Hg at the Σ9 (221)[1-10] symmetric tilt grain boundary in fcc Al, substituting for Al 0.6 Å from the boundary plane, one solute atom per 0.96 nm²
functional: r2SCAN
remark: this method missed its lab check
segregation energy from a substitutional site in bulk Al (negative if bound): -0.49 eV